Calculated properties

With HSE06+SOC, we obtain for NaCdSb (Pnma) a Sc (undoped, 300 K) of -642 uV/K, a Sc (undoped, 600 K) of -370 uV/K and a Sc (undoped, 900 K) of -279 uV/K.
With r2SCAN+SOC, we obtain for γ-GaSe a Seebeck coefficient α at 900 K without doping of -143 uV/K.
With r2SCAN+SOC, we obtain for BiNd2N (P4/nmm, no. 129) (remark: The undoped crystal's own electrons and holes change the coefficient by 10 μV/K or more up to 10²⁰ per cm³ at 300 K, up to 10²¹ at 600 K and up to 10²¹ at 900 K, and the second set's often at heavier doping and lower temperature too. Those values, of which some even have their sign reversed, hang on the overlap, and on giving electrons and holes the same relaxation time. r2SCAN can close a real gap. In the DFT code and without spin-orbit coupling, HSE06 gives these bands no gap) a Seebeck tensor component Saa at room temperature without doping of -18 uV/K, a Seebeck tensor component Saa at 600 K without doping of -45 uV/K, a Seebeck tensor component Saa at 900 K without doping of -64 uV/K, a Sc (undoped, 300 K) of 64 uV/K, a Sc (undoped, 600 K) of 89 uV/K and a Sc (undoped, 900 K) of 102 uV/K.
Calculations on ordered CuIn0.5Al0.5SeS (C2, no. 5) with r2SCAN+SOC (remark: The undoped crystal's own electrons and holes change the coefficient by 10 μV/K or more up to 10¹⁸ per cm³ at 900 K, and the second set's often at heavier doping and lower temperature too. Those values hang on the gap, and on giving electrons and holes the same relaxation time. r2SCAN usually makes a gap too narrow. HSE06 gives these bands a gap of 1.71 eV) yield an undoped thermopower at 600 K with ∇T along the direction of best electrical conduction of -590 uV/K, an undoped thermopower at 900 K with ∇T along the direction of best electrical conduction of -393 uV/K, a Seebeck coefficient α without doping (second most conductive axis, T = 600 K) of -600 uV/K, a Seebeck coefficient α without doping (second most conductive axis, T = 900 K) of -401 uV/K, a thermopower S at 600 K (undoped, direction of third-highest electrical conductivity) of -547 uV/K and a thermopower S at 900 K (undoped, direction of third-highest electrical conductivity) of -366 uV/K.
Calculations on Ga5AgSe4S4 (P-42m, no. 111) with HSE06+SOC yield a Seebeck coefficient α at 900 K without doping of -442 uV/K.
Calculations on PtSe2 (R-3m, no. 166) with r2SCAN+SOC (remark: The undoped crystal's own electrons and holes change the coefficient by 10 μV/K or more up to 10¹⁹ per cm³ at 300 K, up to 10²⁰ at 600 K and up to 10²⁰ at 900 K, and the second set's often at heavier doping and lower temperature too. Those values, of which some even have their sign reversed, hang on the gap, and on giving electrons and holes the same relaxation time. r2SCAN usually makes a gap too narrow. HSE06 gives these bands a gap of 0.46 eV) yield a Seebeck coefficient α at room temperature without doping of -226 uV/K, a Seebeck coefficient α at 600 K without doping of -154 uV/K and a Seebeck coefficient α at 900 K without doping of -130 uV/K.
With r2SCAN+SOC, we obtain for NbAgTeO6 (P-31c, no. 163) (remark: The undoped crystal's own electrons and holes change the coefficient by 10 μV/K or more up to 10¹⁸ per cm³ at 600 K and up to 10¹⁹ at 900 K, and the second set's often at heavier doping and lower temperature too. Those values, of which some even have their sign reversed, hang on the gap, and on giving electrons and holes the same relaxation time. r2SCAN usually makes a gap too narrow. HSE06 gives these bands a gap of 1.99 eV) a Seebeck tensor component Saa at 600 K without doping of -627 uV/K, a Seebeck tensor component Saa at 900 K without doping of -469 uV/K, a Sc (undoped, 600 K) of 645 uV/K and a Sc (undoped, 900 K) of 519 uV/K.
Calculations on YSbS3 (P21/m) with HSE06+SOC yield an undoped thermopower at 900 K with ∇T along the direction of best electrical conduction of -386 uV/K, a Seebeck coefficient α without doping (second most conductive axis, T = 900 K) of 782 uV/K and a thermopower S at 900 K (undoped, direction of third-highest electrical conductivity) of 258 uV/K.
Calculations on ZnMg8N6 (P63/mcm, no. 193) with r2SCAN+SOC yield a Seebeck coefficient α at 900 K without doping of -657 uV/K.
With HSE06+SOC, we obtain for cubic NiP2 (Pa-3) a Seebeck coefficient α at room temperature without doping of 108 uV/K, a Seebeck coefficient α at 600 K without doping of 112 uV/K and a Seebeck coefficient α at 900 K without doping of 111 uV/K.
With HSE06+SOC, we obtain for RbC8 (Fddd) a Seebeck tensor component Saa at room temperature without doping of -5 uV/K, a Seebeck tensor component Saa at 600 K without doping of -11 uV/K, a Seebeck tensor component Saa at 900 K without doping of -17 uV/K, a Seebeck coefficient along b at zero doping and T = 300 K of -5 uV/K, a Seebeck coefficient along b at zero doping and T = 600 K of -10 uV/K and a Seebeck coefficient along b at zero doping and T = 900 K of -15 uV/K.
Calculations on NbAgS3 (Cmcm, no. 63) with HSE06+SOC yield a Seebeck coefficient α at room temperature without doping of 76 uV/K, a Seebeck coefficient α at 600 K without doping of 54 uV/K and a Seebeck coefficient α at 900 K without doping of 49 uV/K.
With r2SCAN+SOC, we obtain for Pd3NiZrHf2As4 (Pm, no. 6) (remark: The undoped crystal's own electrons and holes change the coefficient by 10 μV/K or more up to 10²⁰ per cm³ at 300 K, up to 10²¹ at 600 K and up to 10²¹ at 900 K, and the second set's often at heavier doping and lower temperature too. Those values, of which some even have their sign reversed, hang on the overlap, and on giving electrons and holes the same relaxation time. r2SCAN can close a real gap. HSE06 gives these bands no gap) a Seebeck coefficient α at room temperature without doping of -5 uV/K, a Seebeck coefficient α at 600 K without doping of 2 uV/K and a Seebeck coefficient α at 900 K without doping of 1 uV/K.
With HSE06+SOC, we obtain for GeSe (R-3m, no. 166) a Seebeck tensor component Saa at room temperature without doping of -246 uV/K, a Seebeck tensor component Saa at 600 K without doping of -153 uV/K, a Seebeck tensor component Saa at 900 K without doping of -122 uV/K, a Sc (undoped, 300 K) of 34 uV/K, a Sc (undoped, 600 K) of 7 uV/K and a Sc (undoped, 900 K) of 1 uV/K.
With HSE06+SOC, we obtain for TaSe3 (P21/m, no. 11) a Seebeck coefficient α at room temperature without doping of 39 uV/K, a Seebeck coefficient α at 600 K without doping of 17 uV/K and a Seebeck coefficient α at 900 K without doping of 2 uV/K.
With r2SCAN+SOC, we obtain for CdSiAsP (Cc, no. 9) a Seebeck coefficient α at 900 K without doping of -221 uV/K.